First-principles data

| compound | symmetry | case | functional | remark | result |
|---|---|---|---|---|---|
| In2O3 with an amorphous structure | - | In atom (bonded to 6 O at 2.12 to 2.31 Å), quenched structure 7, no defects | r²SCAN | such values missed their lab check, which had only other elements; a learned potential made the glass | quadrupole coupling C_Q of ¹¹⁵In 124 MHz; field-gradient asymmetry η 0.69 |
| beta-Si3N4 | - | Sr_Si center, 1×10²⁰ cm⁻³ defects in the -2 charge state, Sr displaced on relaxation into an interstitial–vacancy-like pair, without phonon–carrier scattering | PBEsol (partly with r²SCAN force constants) + T-matrix and Boltzmann transport | the same calculation in r2SCAN missed its lab check on dopants that give free carriers; the defect's scattering is probably a little low; this method makes the pure crystal's conductivity far too high | mean phonon-defect scattering rate from the force-constant change alone (2 THz) 2.5 ns⁻¹; mean phonon-defect scattering rate from the force-constant change alone (3 THz) 26 ns⁻¹; mean phonon-defect scattering rate from the force-constant change alone (4 THz) 130 ns⁻¹; mean phonon-defect scattering rate from the force-constant change alone (6 THz) 190 ns⁻¹; mean phonon-defect scattering rate from the force-constant change alone (8 THz) 230 ns⁻¹; mean phonon-defect scattering rate from the force-constant change alone (12 THz) 190 ns⁻¹ |
| reaction SiF3-SiH2OH + OH⁻ (Si-Si cleavage, aqueous, Si cluster model) | - | microsolvated by 3 extra waters, 1 mol/L etchant, associative route | PBE0-D3(BJ)/SMD//B3LYP-D4 | this method missed its lab check | Gibbs energy of the reactant complex relative to the separated reactants (25 °C) -26.2 kJ/mol; Gibbs energy of the first transition state relative to the separated reactants (Si-O forms and H transfer, 25 °C) -11.6 kJ/mol; Gibbs energy of the first intermediate relative to the separated reactants (adduct, 25 °C) -73.8 kJ/mol; Gibbs energy of the second transition state relative to the separated reactants (Si-O forms, Si-Si breaks and H transfer, 25 °C) 29.9 kJ/mol; Gibbs energy of the second intermediate relative to the separated reactants (with the bond broken and a new group on the center, 25 °C) -10.9 kJ/mol; Gibbs energy of the third transition state relative to the separated reactants (3 H transfers, 25 °C) -0.4 kJ/mol |
| HfO2(001) (monoclinic, hydroxylated, 7.6 bridging OH/nm²) | - | band of the bend of OH bonded to two Hf (the highest in wavenumber of 3 such; 4 modes per cell), lateral cell size 1.1 nm² | PBEsol | not checked against measurements; rough, from few k-points | infrared intensity (per cell, summed over both in-plane directions) 650 km/mol |
| amorphous In-Zn-O with In:Zn = 1:5 | - | O atom (bonded to 1 In and 3 Zn; 3.88 Å from the defect) (the higher in coupling of 2 such) at interstitial H (charge +1; as a hydroxyl; nearest metals Zn at 2.3 Å, Zn at 2.4 Å, Zn at 2.8 Å, Zn at 2.8 Å and Zn at 2.8 Å) | r²SCAN | such values missed their lab check; a learned potential made the glass; the sign means little, as η is near 1 | quadrupole coupling C_Q of ¹⁷O 1.17 MHz; field-gradient asymmetry η 0.96 |
| solid Cr(C14H17)2 (C14H17 has SMILES Cc1cc2c(C)c(C)c(C)c(C)c2[cH-]1) | - | molecular crystal, sp. gr. C2/c, Z(primitive) = 2 | rev-vdW-DF2 | - | density 1.340 g/cm³; lattice constant along the unique axis 13.453 Å |
| ordered AlSb0.5As0.5 | P-4m2, #115 | Li_Al center, atomically ordered alloy | DD-RSH-CAM | a further charge may be stable | highest stable charge 0.00 e; lowest stable charge -2 e |
| wurtzite GaN | P63mc | B on Ga's site next to Mn on Ga's site, charge +1, spin 3/2, about C1 symmetry, nucleus: Mn with 4 N at 1.87 to 1.94 Å, part of the defect and with the most spin | HSE06 | not checked against measurements | quadrupole coupling eQVzz/h of ⁵⁵Mn -76.1 MHz; field-gradient asymmetry η 0.60 |
| a regular Hf-O bond near the interface of amorphous HfO2 on monolayer WS2 | - | 2.2 Å into the amorphous HfO2 from interface 1, total charge 0, reaction: Hf-O + HF → Hf-F + H-O | RPBE | one path at one site in one model; the start was held apart, and is no minimum; a doubtful saddle; no saddle lies above both ends; not checked against measurements | forward barrier 0.00 eV |
| the gas-phase dissociative ionization e⁻ + InCl2(NMe2) → InCl2 + NMe2⁺ (rearranged) + 2 e⁻ | - | - | B2GP-PLYP-D3(BJ)//ωB97X-D3(BJ) | not checked against measurements | thermochemical threshold energy at 0 K 8.14 eV |
| Pd-Al compound Pd2Al3 | P-3m1, #164 | (O_i–V_Al) defect complex, Al(2d) vacancy | LAK + defect scattering theory | not checked against measurements; only metastable, as the same atoms are lower as a pair | residual resistivity in the dilute limit (averaged over directions) 27.9 μΩ cm per at.% |
| a-SiO2 surface at a coverage of 4.1 OH/nm² | - | band of the Si-O stretch of OH bonded to Si (the higher in wavenumber of 2 such; 2 modes per cell) at the reacting site after the step O-H* + SiMe3(NMe2) → O-SiMe2(NMe2)* + CH4, lateral cell size 1.5 nm² | r²SCAN+rVV10 | such values missed their lab check in r2SCAN+rVV10; one small patch, and a learned potential made the glass; noisy force constants; the product may have lower forms | harmonic wavenumber (intensity-weighted mean) 988 cm-1; harmonic wavenumber with D in place of H 983 cm-1 |
| the gas-phase protolysis AlH(CH3)2 + H2 → AlH2(CH3) + CH4 | - | - | ωB97M-V//ωB97X-D3(BJ) | - | reaction enthalpy at 298 K -13.0 kJ/mol; Gibbs energy of reaction at 100 °C and 1 bar -16.5 kJ/mol; Gibbs energy of reaction at 200 °C and 1 bar -17.2 kJ/mol; Gibbs energy of reaction at 300 °C and 1 bar -17.6 kJ/mol; Gibbs energy of reaction at 400 °C and 1 bar -17.8 kJ/mol |
| transition state of the gas-phase abstraction Co(Me-amd)2 + H → Co(CH3NC(CH2)NCH3)(Me-amd) + H2 | - | quintet path; Me-amd: N,N'-dimethylacetamidinate | ωB97X-D3(BJ) | - | magnitude of the imaginary frequency 1477 cm-1; total Hirshfeld charge on the first reactant's atoms 0.01 e; net spin population on the first reactant's atoms 3.58 |
| Si0.5Ge0.5(100)-(2×1) surface, each dimer atom capped by one Cl | - | etch step Cl(g) → Cl (on its neighbour Si), with none of the surface's bonds parted (the first reaction of Cl• near the Ge-Si back bond of (*Si)2(*SiCl)GeCl), near the site: one Si atom starts bonded to Si at 2.35, Ge at 2.38, Ge at 2.40, Ge at 2.40 Å, 1.22 nm² cell | rev-vdW-DF2//r²SCAN+rVV10 | r2SCAN+rVV10 missed its lab check on barriers; another bond may react more easily; its electronic state is in doubt; one random arrangement of the alloy; semilocal DFT tends to lower or remove radicals' barriers; the etchant has already bound at the start; the saddle may be that of another motion; without the halogen atom's spin-orbit coupling | transition-state energy (relative to the separated reactants) -1.75 eV |
| a-InGaZnO (In:Ga:Zn = 2:3:1) | - | Ga atom (bonded to 4 O; 3.29 Å from the defect) at interstitial H (charge -1; as H on metal; nearest metals In at 1.7 Å, Zn at 2.7 Å, Zn at 2.9 Å, Ga at 3.3 Å and Ga at 3.8 Å) | LAK on r²SCAN geometries | such values missed their lab check; a learned potential made the glass; usually not the lowest form at this charge; includes a lasting rearrangement of the glass | quadrupole coupling C_Q of ⁷¹Ga 8.6 MHz |
| perovskite-type BaTiO3 with 1 Zn on the Ti sublattice and 1 vacancy on the O sublattice per 8 formula units | - | lowest-energy ordering found, stress-free Cm structure, pseudocubic setting with a ≤ b ≤ c, clamped single-domain response at 0 K | LDA | the same calculation in r2SCAN+rVV10 missed its lab check; seems to include a switch that may be irreversible; the cell is polar, so this may be a frozen ferroelectric's response | permittivity between fields of ±1 MV/cm (along b) 159; polarization induced by 1 MV/cm (along b, in the stiffer sense) 8.00 μC/cm²; energy density stored at 1 MV/cm (along b, in the stiffer sense) 3.30 J/cm³; polarization induced by 1 MV/cm (along b, in the softer sense) 20.00 μC/cm²; energy density stored at 1 MV/cm (along b, in the softer sense) 3.08 J/cm³ |
| (0001)-oriented AlN whose top aluminum layer is 75% OH-capped and 25% H2O-capped | - | etch step *Al + *OH + HCl(g) → *Al-Cl + H2O(g) (HCl turning OH into H2O), periodic slab with a lateral area of 1.00 nm² | rev-vdW-DF2//r²SCAN+rVV10 | not checked against measurements; a higher saddle may lie on the way; other bonds change too; the polar slab has an unscreened field; the saddle covers only a later part of the step; the saddle covers only part of the step; the saddle may be that of another motion; the surface is metastable, as it has a lower form | reverse barrier (from the adsorbed products) 0.13 eV |
| hydroxylated anatase TiO2(001) slab with 4.7 terminally bound OH per nm² of surface | - | surface Ti atom (bonded to 5 O, and to O of the adsorbate; 1.6 Å below the adsorbate-free surface's top heavy atom; one of 2 alike) beside reacted MeSO3H (split into CH3O3S (on Ti) and H (on O)), θ = 0.78 nm⁻² | r²SCAN ΔSCF on r²SCAN+rVV10 geometries | its lab check passed, but had no case like this; the real surface's full reconstruction is left out; other products may be lower; less sure for a transition metal in a compound | core-level Ti 2p3/2 binding-energy shift (relative to the substrate's own line) 0.09 eV; initial-state part of the Ti 2p3/2 shift (relative to the substrate's own line) -0.05 eV; final-state (screening) part of the Ti 2p3/2 shift (relative to the substrate's own line) 0.14 eV |
| F + Ta(CH3O)5 → HF + Ta(CH3O)4(HCHO) (abstraction, gas phase) | - | - | transition-state theory with Eckart tunneling on PBE0-D3(BJ)//ωB97X-D3(BJ) | not checked against measurements; in ωB97M-V at 300 °C it's limited by collisions, so only an upper bound; overstated, as the saddle lies below the reactants | log10 of the rate constant in cm³ molecule⁻¹ s⁻¹ (100 °C, high-pressure limit) -9.3; log10 of the rate constant in cm³ molecule⁻¹ s⁻¹ (200 °C, high-pressure limit) -9.2; log10 of the rate constant in cm³ molecule⁻¹ s⁻¹ (300 °C, high-pressure limit) -9.2; log10 of the rate constant in cm³ molecule⁻¹ s⁻¹ (400 °C, high-pressure limit) -9.2 |
| near-interface V_C at SiO2/4H-SiC(1-100) | - | in 4H-SiC, 2.0 Å from interface 1, site coordinated by 4 Si | HISS | one site in one model; the same calculation in HSE06 missed its lab check | transition level above valence band of 4H-SiC (0/-2) 3.27 eV |
| amorphous In-Zn-O with In:Zn = 5:1 | - | O atom (neighbours In at 2.06 Å (which has 4 O), In at 2.12 Å (5 O), In at 2.15 Å (6 O); 2.56 Å from the defect) at an O vacancy with one H 2.3 Å away (charge 0; as H on metal; the missing O was bonded to 3 In; the metals nearest to the vacant site are In at 1.9 Å, In at 2.1 Å, In at 2.2 Å, In at 2.9 Å and In at 3.3 Å) | r²SCAN | not checked against measurements; a learned potential made the glass; it may ionize in a larger cell; this form is never the stable one in HSE06 | isotropic ¹⁷O hyperfine coupling -66.0 MHz; principal ¹⁷O hyperfine value (smallest in size) -51.0 MHz; principal ¹⁷O hyperfine value (middle in size) -51.0 MHz; principal ¹⁷O hyperfine value (largest in size) -98.0 MHz |
| β-Ga2O3 | - | (Ti_Ga–V_O) defect complex, 6 O around the Ga site (mean 2.00 Å) and 3 Ga around the O site (mean 1.87 Å), M = 1 μ_B for charge +2, 0 μ_B for charge +1, charge +2 in its metastable form | HSE06 | one charge is never the lowest (negative U); the pair isn't bound at some charges; from an extrapolated curve; such barriers missed their lab check, and real ones can be far lower | classical capture barrier from the configuration-coordinate curves (electron capture at charge +2) 0.27 eV |
| cyclo[CH2CH2CHCHCH2CHCHCH]* + O* → cyclo[CCHCH2CH2CHCHCH2CH]* + OH* on Pt(111) | - | - | rev-vdW-DF2 | - | C-H distance in the transition state (breaking bond) 1.44 Å; H-O distance in the transition state (forming bond) 1.34 Å; magnitude of the transition state's imaginary frequency (rigid slab) 1690 cm-1; net Bader charge on the adsorbate in the transition state -0.49 e; zero-point correction to the forward barrier -0.17 eV |
| unpassivated (10-10) face of wurtzite ZnO | - | ordered monolayer of the phosphonic acid C2H7O3P (R-PO(OH)2 → RPO3H* + H*, R = ethyl, H* on a surface anion), packing density 2.98 molecules/nm², 1 per supercell | r²SCAN+rVV10 on rev-vdW-DF2 geometries | this kind of calculation missed its lab check; such changes were mostly too negative | change in work function on coating (the step in the vacuum level, with no band bending) -0.50 eV |
| hydrogenated amorphous carbon (a-C:H) with 36% H (modelled as C96H54) | - | reaction C=C + HBr → C(Br)-CH of one molecule with one C=C bond, at one 1.34 Å bond picked for a low transition state, with the attacked C bonded to 3 C, and the double bond's other C to 1 H and 2 C at angles of 119° and 126° to the bond | transition-state theory on r²SCAN+rVV10 | not checked against measurements; the glass is a bond-switching model; no tunnelling or back reaction | log10 of the prefactor in s⁻¹ (including the zero-point term, 25 °C) 12.4; log10 of the prefactor in s⁻¹ (including the zero-point term, 400 °C) 12.6; log10 of the prefactor in s⁻¹ (including the zero-point term, 900 °C) 12.7 |
| In substituting for Hf near the a-HfO2/a-In3GaZn2O8 interface | - | interface 2, depth 0.7 Å into a-HfO2, 8 oxygen neighbors | HISS | one site in one model; shallow levels aren't counted; includes a wider rearrangement of the stack | stable charge with the Fermi level at the VBM of amorphous In3GaZn2O8 1 e; stable charge with the Fermi level at the CBM of amorphous In3GaZn2O8 -1 e |
| (0001) face of bare rhenium | - | ordered monolayer of the thiol C12H26S (R-SH → RS* + ½ H2, R = dodecyl), packing density 3.81 molecules/nm², 1 per supercell | rev-vdW-DF2 | this kind of calculation missed its lab check; such tilts were far too large | tilt of the tails from the surface normal 48 degrees |
| clean (-111) face of ZrO2 in the monoclinic phase | - | Zr atom (bonded to 4 N, and to 2 O of the surface) of intact adsorbed Zr(NMe2)4, θ = 0.75 nm⁻² | r²SCAN+rVV10 | at best metastable, as a reacted form is lower | shortest bond length Zr-N 2.07 Å; longest bond length Zr-N 2.31 Å; shortest bond length Zr-O (to the surface) 2.19 Å; longest bond length Zr-O (to the surface) 2.39 Å; height above the adsorbate-free surface's top heavy atom 1.7 Å |
| β-SiC | - | Pt_Si center, 3C polytype, charge 0, spin 1, about Cs symmetry, nucleus: C with 4 Si at 1.88 to 1.89 Å, 4.76 Å from the atom with the most spin, mean of 4 alike, the lower in isotropic coupling's size of 2 such | HSE06 | the ground state is unsure | principal ¹³C hyperfine value (smallest in size) 3.45 MHz; principal ¹³C hyperfine value (middle in size) 3.47 MHz; principal ¹³C hyperfine value (largest in size) 5.28 MHz; core-polarization part of the isotropic ¹³C hyperfine coupling -0.45 MHz |
| NbN (niobium nitride) | P-6m2, #187 | Sn_Nb center, chemical-potential range limited by precipitation of the pure elements or by vacancies forming spontaneously, without other compounds as competing phases | RPBE on r²SCAN geometries | not checked against measurements | solution energy (Nb-rich, Sn from bulk Sn) 4.90 eV; solution energy (N-rich, Sn from bulk Sn) 2.99 eV |
| otherwise clean germanium (001)-(2×1) surface | - | reaction AsH* → As* + H* (decomposition of an adsorbed fragment; the group's H moves to a surface Ge atom that is two bonds from its site) bridging the two atoms of one dimer (Ge and Ge), 2.56 nm² slab cell | r²SCAN+rVV10 | - | length of the new H-Ge bond in the product 1.53 Å |